Relaxed structures from a DFT study of these cases:
- an O vacancy with added S near the interface of amorphous Al2O3 on amorphous InGa3Zn2O8
- an O vacancy near the interface of amorphous Al2O3 on amorphous InGa3Zn2O8

They can include metastable forms and reference structures, such as a clean host or a free molecule. Learned potentials proposed many of the starting structures, and made any amorphous part.

A periodic cell (Al52Ga30In10O157SZn20, charge +5, net moment 1 μB), relaxed in HSE06:
270
Lattice="11 0 0 0 11 0 0 0 25.3497" pbc="T T T"
Ga 8.369 3.874 0.192
In 2.633 3.87 0.317
O 7.846 9.348 0.251
O 0.343 9.889 0.273
Zn 7.313 0.271 0.492
O 5.645 7.131 0.634
Zn 3.676 0.66 0.689
Ga 9.62 9.1 0.883
Ga 5.6 5.21 0.967
O 8.954 5.459 1.003
Ga 3.478 7.285 1.022
O 3.738 5.415 1.141
O 5.896 3.212 1.187
In 10.985 6.182 1.184
O 1.554 7.68 1.195
O 9.15 2.771 1.45
Zn 0.097 2.899 1.581
O 0.491 1.009 1.721
O 3.068 2.327 1.666
O 3.353 10.084 1.738
Zn 1.512 9.63 1.876
O 9.069 10.495 2.124
O 6.339 0.444 2.174
O 9.887 7.774 2.283
O 0.696 4.54 2.378
Zn 8.313 6.391 2.596
Ga 6.068 2.166 2.651
O 5.986 5.5 2.85
O 3.97 7.763 2.802
Ga 10.38 0.376 3.029
Zn 8.905 3.489 3.14
O 7.287 7.929 3.165
In 7.341 9.971 3.264
Ga 2.812 2.061 3.438
Ga 5.637 7.27 3.424
Ga 3.895 9.911 3.452
O 0.426 9.832 3.558
O 4.654 2.604 3.904
Zn 4.657 4.625 3.883
Ga 10.672 8.13 3.92
O 7.306 2.57 3.982
O 8.929 5.154 4.026
O 0.953 6.83 4.04
O 2.936 0.412 4.12
Ga 1.184 4.936 4.085
O 9.947 1.76 4.21
O 5.511 9.796 4.293
Zn 2.822 7.224 4.402
O 1.699 2.977 4.574
O 3.046 5.249 4.751
O 8.402 10.642 4.958
O 3.088 9.002 5.07
Zn 1.664 10.362 5.055
Ga 8.227 1.457 5.161
O 5.174 7.258 5.276
Ga 5.381 2.511 5.636
O 9.908 8.091 5.592
Zn 10.834 2.783 5.663
O 5.87 4.329 5.716
In 7.896 4.726 5.697
O 0.404 4.711 5.811
Ga 4.88 9.03 5.913
O 6.608 1.333 6.331
O 8.822 2.822 6.408
In 2.329 3.994 6.501
Zn 4.885 5.89 6.535
Zn 10.509 6.328 6.47
O 0.454 10.551 6.493
In 8.622 9.363 6.563
O 3.942 2.635 6.803
O 4.483 10.559 6.985
O 6.631 9.059 7.09
O 8.78 5.782 7.173
O 0.875 2.551 7.495
O 0.879 7.259 7.453
Ga 0.533 9.004 7.51
Zn 1.503 0.688 7.635
Ga 6.227 10.861 7.688
O 3.297 5.373 7.79
O 8.263 0.102 8.079
O 3.933 8.12 8.115
In 7.934 2.196 8.195
O 5.979 5.935 8.172
O 9.831 9.095 8.428
Ga 4.298 2.054 8.494
Zn 2.363 7.023 8.638
Ga 3.639 9.927 8.572
O 1.762 9.728 8.669
O 3.048 0.821 8.918
O 6.032 1.523 8.862
Zn 8.032 5.793 8.881
In 5.799 7.93 9.009
Ga 0.065 2.664 9.156
Ga 4.579 5.161 9.155
O 5.445 10.001 9.426
O 9.305 2.949 9.565
Ga 9.393 10.734 9.626
O 10.947 0.828 9.685
O 4.069 3.448 9.679
O 6.988 4.225 9.746
O 7.673 7.612 9.847
Ga 9.542 7.965 9.881
O 1.091 3.766 10.248
O 9.717 6.206 10.17
Zn 1.639 0.018 10.264
O 4.777 6.421 10.458
O 1.625 6.945 10.506
Zn 6.202 0.343 10.601
O 8.137 0.553 10.783
Ga 2.748 3.273 10.98
O 9.944 9.406 10.996
O 2.78 9.742 11.146
S 6.601 3.929 11.167
In 0.289 5.458 11.188
O 2.237 1.589 11.565
In 9.092 2.144 11.648
Zn 7.469 7.065 11.708
Ga 2.016 8.228 11.761
O 5.191 0.919 12.139
O 3.445 4.572 12.067
O 7.279 4.979 12.091
Ga 4.488 6.511 12.263
O 9.819 3.98 12.401
O 5.833 7.841 12.396
Zn 3.585 10.947 12.409
Ga 9.913 9.134 12.879
Ga 1.144 1.261 13.029
O 3.152 7.503 13.042
O 0.536 8.188 12.95
O 8.363 8.181 13.034
O 10.288 1.117 13.084
O 7.573 2.542 13.221
O 0.673 5.477 13.264
Ga 6.272 1.258 13.556
Al 8.315 4.18 13.603
O 2.053 10.834 13.655
Zn 3.452 4.242 13.829
Ga 6.716 8.759 13.752
Al 0.012 3.986 13.923
O 1.317 2.784 14.001
O 4.7 5.855 14.236
Al 0.82 6.951 14.201
O 6.645 10.541 14.214
O 9.921 9.959 14.539
O 7.793 5.632 14.585
O 9.526 3.698 14.789
Al 3.769 7.449 14.844
Ga 9.739 0.766 14.918
O 5.55 1.626 15.244
O 2.22 6.557 15.225
O 6.032 7.739 15.162
O 3.588 9.204 15.162
Al 6.146 5.9 15.35
O 10.495 7.197 15.322
Al 2.281 10.411 15.369
O 3.267 3.681 15.589
Al 8.88 6.531 15.814
Al 1.47 2.473 15.898
O 0.699 4.225 15.884
Al 6.48 0.241 16.039
O 8.261 0.553 16.003
O 2.478 1.048 16.012
Al 10.211 8.9 16.014
O 10.736 1.813 16.123
Al 2.219 5.075 16.127
O 0.876 9.594 16.118
Al 4.811 2.923 16.244
O 5.949 4.286 16.243
O 8.52 8.273 16.181
Al 9.931 3.582 16.538
O 5.859 9.741 16.689
Al 6.859 8.239 16.796
O 4.099 7.426 16.941
Al 4.237 9.177 16.867
O 9.19 5.215 16.953
O 6.994 6.372 17.004
O 8.258 2.99 17.057
Al 7.44 4.53 17.295
O 3.019 10.202 17.485
Al 8.212 1.376 17.595
O 4.354 2.181 17.724
O 6.566 0.902 17.84
O 1.677 2.591 17.799
O 2.622 5.219 17.765
Al 2.845 1.069 17.925
Al 1.313 9.582 17.872
Al 3.007 6.88 18.243
O 10.416 9.09 18.163
O 10.482 3.46 18.311
O 1.595 7.908 18.294
O 6.978 8.396 18.541
O 1.094 0.215 18.574
O 9.53 0.821 18.577
Al 0.095 1.772 18.554
Al 1.286 4.266 18.591
O 0.274 5.713 18.644
O 7.633 4.815 19.043
Al 9.606 5.07 18.992
Al 7.42 6.742 19.03
Al 10.917 7.411 19.037
Al 5.331 1.532 19.12
O 9.158 6.861 19.139
Al 9.633 10.217 19.366
O 3.61 0.837 19.588
O 4.731 9.166 19.56
Al 6.47 9.661 19.73
O 3.599 6.677 19.855
O 6.179 2.809 20.133
O 6.083 6.354 20.132
O 2.025 4.192 20.208
O 8.156 10.021 20.202
O 0.649 1.872 20.256
O 5.978 0.344 20.361
Al 1.118 0.129 20.491
Al 6.266 4.593 20.548
O 2.184 9.689 20.528
Al 3.864 10.353 20.594
O 9.936 4.704 20.698
Al 4.966 7.688 20.669
O 0.324 7.442 20.753
O 10.588 10.309 20.803
Al 3.088 5.42 20.952
Al 1.45 2.942 21.333
O 6.414 8.683 21.337
O 4.529 4.489 21.39
Al 6.796 1.625 21.474
Al 0.205 5.769 21.61
Al 1.841 8.123 21.575
O 8.445 2.321 21.916
O 3.701 8.242 21.881
Al 7.813 9.585 21.905
O 7.333 4.829 22.019
O 1.955 6.232 22.013
Al 8.998 4.166 22.1
O 1.172 0.381 22.272
O 2.842 2.37 22.273
O 0.567 3.957 22.41
O 4.087 10.906 22.373
Al 4.317 3.253 22.618
Al 10.774 10.181 22.622
O 7.166 0.075 22.701
O 5.777 2.308 22.796
O 9.256 9.036 22.751
O 9.931 5.923 22.867
Al 2.659 0.743 23.026
O 0.968 8.833 23.057
O 5.152 6.446 23.205
Al 6.687 5.753 23.392
Al 5.52 10.807 23.442
Al 8.848 1.705 23.54
Al 9.385 7.427 23.548
Al 4.305 7.91 23.484
O 10.146 0.527 23.888
O 9.403 3.545 23.896
O 7.687 7.117 23.957
O 5.531 9.126 24.041
Al 0.157 3.961 24.071
O 4.216 3.432 24.372
O 2.275 0.49 24.686
Al 5.849 2.578 24.72
O 3.016 7.989 24.665
O 7.626 1.94 24.811
O 6.727 4.57 24.765
Al 1.19 8.381 24.791
O 5.301 0.798 24.909
O 0.732 2.585 25.027
O 1.025 5.134 25.02
O 10.386 7.709 24.982
Al 6.683 8.166 25.005
Al 0.568 0.732 25.211

A periodic cell (Al52Ga30In10O157SZn20, charge +6), relaxed in HSE06:
270
Lattice="11 0 0 0 11 0 0 0 25.3497" pbc="T T T"
Ga 8.299 3.9 0.23
O 7.791 9.347 0.22
In 2.555 3.887 0.329
O 0.273 9.91 0.268
Zn 7.29 0.268 0.482
Zn 3.614 0.662 0.643
O 5.568 7.161 0.626
Ga 5.529 5.223 0.937
Ga 9.553 9.102 0.872
O 8.904 5.477 1.041
Ga 3.437 7.314 0.984
O 3.673 5.435 1.142
O 5.84 3.193 1.18
In 10.935 6.202 1.168
O 1.506 7.704 1.172
O 9.009 2.8 1.533
O 3.015 2.315 1.627
Zn 10.957 2.921 1.603
O 0.402 1.034 1.731
O 3.276 10.088 1.694
Zn 1.433 9.647 1.863
O 6.245 0.37 2.134
O 8.983 10.507 2.099
O 0.657 4.548 2.343
O 9.826 7.779 2.282
Ga 5.97 2.092 2.605
Zn 8.273 6.367 2.668
O 5.933 5.488 2.814
O 3.942 7.796 2.782
Ga 10.278 0.39 3.025
Zn 8.703 3.481 3.239
O 7.226 7.927 3.188
In 7.286 9.963 3.284
Ga 2.747 2.035 3.388
Ga 5.588 7.235 3.402
Ga 3.85 9.904 3.39
O 0.339 9.843 3.554
Zn 4.612 4.564 3.809
O 4.577 2.575 3.859
Ga 10.631 8.115 3.91
O 7.143 2.415 4.031
O 0.912 6.81 3.997
O 2.893 0.396 4.098
Ga 1.147 4.915 4.057
O 9.846 1.775 4.216
O 8.753 5.126 4.153
Zn 2.773 7.193 4.335
O 5.436 9.878 4.323
O 1.647 2.975 4.507
O 3.036 5.228 4.721
O 8.448 10.605 4.932
O 3.014 8.975 5.013
Zn 1.597 10.342 4.997
Ga 8.159 1.395 5.211
O 5.12 7.253 5.28
Ga 5.423 2.44 5.547
Zn 10.79 2.758 5.612
O 9.915 8.043 5.599
O 5.873 4.262 5.694
O 0.38 4.706 5.791
Ga 4.764 9.014 5.824
In 7.879 4.764 5.954
O 6.493 1.13 6.33
In 2.305 3.911 6.446
Zn 4.813 5.771 6.428
O 8.681 2.755 6.47
Zn 10.567 6.349 6.497
In 8.789 9.427 6.597
O 0.662 10.564 6.612
O 3.941 2.513 6.734
O 6.775 9.02 7.034
O 0.859 2.428 7.291
O 4.373 10.06 7.316
O 8.928 5.713 7.401
Zn 1.923 0.711 7.524
O 1.002 7.29 7.456
Ga 0.767 9.05 7.627
O 3.242 5.332 7.722
Ga 6.124 10.725 7.7
O 5.993 5.856 8.037
O 8.374 0.002 8.076
In 7.91 2.035 8.285
Ga 4.389 2.207 8.487
O 10.053 9.068 8.489
In 6.351 7.795 8.707
Zn 2.263 6.8 8.758
O 2.059 9.711 8.766
O 5.992 1.376 8.86
Ga 0.085 2.544 8.959
O 2.889 1.362 9.094
Ga 4.568 5.389 9.096
O 4.189 7.49 9.15
Zn 8.899 5.088 9.198
Ga 3.843 9.343 9.209
O 9.351 3.057 9.41
O 5.692 9.792 9.487
Ga 9.488 10.639 9.648
O 10.942 0.827 9.74
O 4.214 3.618 9.666
O 1.107 3.701 9.916
O 7.063 4.144 9.904
O 7.999 7.523 9.863
Ga 9.825 7.849 9.899
Zn 1.734 0.043 10.214
O 10.162 6.118 10.278
Zn 6.28 0.242 10.638
Ga 2.678 2.987 10.627
O 8.203 0.624 10.654
O 1.82 6.955 10.66
O 5.437 5.668 10.908
O 10.07 9.353 11.048
O 3.072 9.679 11.096
S 6.383 4.383 11.206
In 0.753 5.268 11.335
O 2.196 1.435 11.586
In 9.203 2.128 11.605
Zn 7.79 7.144 11.716
O 2.682 4.317 11.913
Ga 2.248 8.223 11.908
O 5.253 0.901 12.114
O 7.462 5.111 12.051
O 6.116 8.059 12.217
O 9.953 3.911 12.386
Zn 3.619 0.01 12.465
Ga 4.952 6.719 12.511
Ga 10.078 9.175 12.943
O 10.266 1.013 13.077
Ga 1.12 1.209 13.057
O 7.608 2.577 13.06
O 0.752 8.268 13.08
O 3.5 7.605 13.153
O 8.538 8.184 13.153
O 0.602 5.552 13.428
Ga 6.335 1.305 13.516
Zn 3.496 4.235 13.54
Al 8.384 4.188 13.502
O 2.091 10.802 13.669
O 5.099 5.373 13.77
Ga 6.86 8.797 13.763
Al 0.024 3.994 13.98
O 1.226 2.705 14.055
O 6.694 10.557 14.202
Al 0.841 7.011 14.343
O 7.905 5.657 14.492
O 9.944 9.99 14.608
O 9.5 3.656 14.78
Ga 9.719 0.794 14.938
O 5.787 7.619 14.943
Al 6.212 5.777 15.146
Al 3.854 7.751 15.065
O 5.569 1.617 15.193
O 2.373 6.631 15.209
O 3.676 9.431 15.346
O 3.341 3.762 15.398
Al 2.306 10.486 15.423
O 10.52 7.262 15.455
Al 8.857 6.569 15.792
Al 1.386 2.487 15.9
O 0.72 4.258 15.868
Al 6.464 0.207 15.995
O 8.225 0.608 16.004
O 2.47 1.136 16.013
Al 2.296 5.071 16.013
Al 4.799 2.946 16.13
O 8.43 8.32 16.097
Al 10.188 8.957 16.099
O 0.894 9.65 16.141
O 10.678 1.838 16.191
O 5.96 4.278 16.17
Al 9.86 3.603 16.541
O 5.896 9.685 16.679
O 6.976 6.372 16.77
Al 6.812 8.163 16.796
O 9.166 5.256 16.953
O 4.09 7.558 17.021
O 8.194 3.045 17.107
Al 7.386 4.607 17.276
Al 4.293 9.302 17.305
Al 8.134 1.417 17.595
O 2.972 10.354 17.58
O 4.358 2.267 17.657
O 2.602 5.247 17.681
O 6.506 0.858 17.847
O 1.642 2.64 17.795
Al 2.831 1.2 17.905
Al 1.297 9.668 17.883
O 10.338 9.131 18.104
Al 2.928 6.899 18.199
O 10.457 3.524 18.295
O 1.565 7.989 18.303
Al 1.259 4.324 18.532
O 6.91 8.322 18.544
O 0.967 0.254 18.598
O 9.449 0.895 18.591
Al 0.029 1.824 18.55
O 0.261 5.783 18.616
O 7.555 4.926 19.023
Al 9.596 5.123 18.953
Al 10.898 7.47 19.024
Al 5.291 1.613 19.082
Al 7.429 6.786 19.236
O 9.149 6.917 19.172
O 4.661 9.26 19.334
Al 9.603 10.285 19.332
O 3.559 1.002 19.571
Al 6.433 9.728 19.624
O 3.566 6.703 19.796
O 6.172 2.831 20.119
O 8.098 10.072 20.133
O 1.969 4.25 20.172
O 6.035 6.389 20.236
O 5.835 0.353 20.337
O 0.58 1.925 20.255
Al 1.053 0.18 20.488
O 2.195 9.79 20.518
Al 3.876 10.514 20.538
Al 6.196 4.607 20.575
Al 4.893 7.742 20.584
O 9.885 4.755 20.666
O 0.298 7.508 20.735
O 10.536 10.318 20.784
Al 3.043 5.464 20.924
O 6.309 8.77 21.216
Al 1.387 3.007 21.308
O 4.466 4.502 21.37
Al 6.739 1.655 21.486
Al 0.158 5.826 21.589
Al 1.805 8.196 21.553
O 3.675 8.262 21.823
Al 7.73 9.631 21.842
O 8.399 2.352 21.924
O 7.287 4.843 22.022
O 1.914 6.279 21.986
Al 8.97 4.212 22.09
O 1.084 0.42 22.266
O 2.76 2.42 22.272
O 0.482 3.999 22.396
O 4.016 10.959 22.354
O 7.065 0.1 22.639
Al 4.242 3.291 22.628
Al 10.7 10.216 22.609
O 9.162 9.068 22.707
O 5.716 2.362 22.786
O 9.864 5.973 22.827
Al 2.577 0.782 23.009
O 0.907 8.874 23.037
O 5.077 6.426 23.243
Al 6.626 5.757 23.394
Al 4.245 7.908 23.443
Al 5.444 10.818 23.42
Al 9.311 7.465 23.526
Al 8.816 1.769 23.552
O 10.076 0.551 23.891
O 9.341 3.595 23.918
O 7.619 7.131 23.937
O 5.478 9.128 23.985
Al 0.101 3.987 24.069
O 4.152 3.453 24.382
O 2.956 8.014 24.624
O 2.193 0.52 24.667
Al 5.788 2.581 24.714
O 7.573 1.945 24.807
O 6.671 4.592 24.782
Al 1.131 8.409 24.77
O 5.238 0.807 24.88
O 0.636 2.614 25.047
O 0.976 5.168 24.996
O 10.322 7.733 24.959
Al 6.613 8.179 24.983
Al 0.494 0.757 25.215
